Simulation summary

Calculations on Y5ScFe2O2 (Amm2) (on the lattice of Y5ScGa2O2) with DFT-HSE06 yield a density of states within about 0.2 eV of the Fermi level of 0.460 states/eV per atom, a spin polarisation near the Fermi level of 20.32 % and a largest spin moment on one atom of 2.997 μB. With DFT-HSE06, we obtain for orthorhombic Ag$_{7}$Mg (#69) a density of states within about 0.2 eV of the Fermi level of 0.250 states/eV per atom. Calculations on AlB2-type VB2 (P6/mmm) with DFT-HSE06 yield a density of states within about 0.2 eV of the Fermi level of 0.300 states/eV per atom, a mean Fermi velocity of 6.261 10⁵ m/s, a shear modulus (Hill average) of 273.3 GPa, a Young's modulus (Hill average) of 635.5 GPa, an elastic constant C11 of 759.9 GPa and an elastic constant C12 of 127.6 GPa. When VB2 (P6/mmm) is measured, the Young's modulus is 510 GPa. Calculations on B2 lead monosulfide (pressurized to 3 GPa) with DFT-HSE06 yield a density of states within about 0.2 eV of the Fermi level of 0.155 states/eV per atom and a mean Fermi velocity of 4.848 10⁵ m/s. With SCAN, we obtain for tetragonal MnFeCo$_{3}$Ni$_{3}$ (#99) ((001) in-plane biaxial strain of +3.6%) a density of states within about 0.2 eV of the Fermi level of 0.642 states/eV per atom, a spin polarisation near the Fermi level of -55.35 % and a largest spin moment on one atom of 3.447 μB. Calculations on tetragonal Zr$_{2}$MnIr$_{2}$CuAl$_{2}$ (#115) with DFT-r2SCAN yield a density of states within about 0.2 eV of the Fermi level of 0.390 states/eV per atom. With PBEsol+SOC, we obtain for rhombohedral ordered YTe$_{0.5}$S$_{0.5}$ (#166) a density of states within about 0.2 eV of the Fermi level of 0.364 states/eV per atom. With DFT-HSE06, we obtain for rhombohedral In$_{2}$Ni$_{3}$As (#166) a density of states within about 0.2 eV of the Fermi level of 0.283 states/eV per atom. Calculations on monoclinic FeTaTe$_{3}$ (#11) (FM) with HLE17 yield a density of states within about 0.2 eV of the Fermi level of 0.607 states/eV per atom, a spin polarisation near the Fermi level of -36.84 % and a largest spin moment on one atom of 2.725 μB. Calculations on tetragonal La$_{5}$CoSn (#123) ((001) in-plane biaxial strain of -1.2%) with revTPSS yield a density of states within about 0.2 eV of the Fermi level of 1.208 states/eV per atom, an energy relative to the unstrained cell of 2.400 meV/atom and a mean in-plane stress, positive in tension of -1.006 GPa. Calculations on rhombohedral Zr$_{4}$C$_{2}$NO (#166) with DFT-PBEsol yield a density of states within about 0.2 eV of the Fermi level of 0.328 states/eV per atom. With mBEEF, we obtain for trigonal Mo$_{3}$Co$_{2}$NiSi$_{3}$ (#156) (-1% [1-100] uniaxial strain) a density of states within about 0.2 eV of the Fermi level of 0.549 states/eV per atom. With DFT-PBEsol, we obtain for merenskyite (palladium ditelluride) ((10-10) in-plane biaxial strain of +1.5%) a density of states within about 0.2 eV of the Fermi level of 0.507 states/eV per atom, a mean Fermi velocity of 6.316 10⁵ m/s, an energy relative to the unstrained cell of 2.854 meV/atom and a mean in-plane stress, positive in tension of 1.374 GPa. Calculations on D022 trinickel aluminide with r2SCAN+SOC yield a density of states within about 0.2 eV of the Fermi level of 1.228 states/eV per atom. With DFT-HSE06, we obtain for orthorhombic MnFePtNi$_{5}$ (#38) (+3% strain along [100], no Poisson relaxation) a density of states within about 0.2 eV of the Fermi level of 0.150 states/eV per atom, a spin polarisation near the Fermi level of 22.88 % and a largest spin moment on one atom of 3.971 μB. With MS-PBEl, we obtain for monoclinic Ca$_{3}$Tl$_{4}$Al$_{2}$ (#12) a density of states within about 0.2 eV of the Fermi level of 0.409 states/eV per atom.